Calculated properties

1. BaTl2Se2O8 in No. 166: r2SCAN effective mass of electrons 0.60 mₑ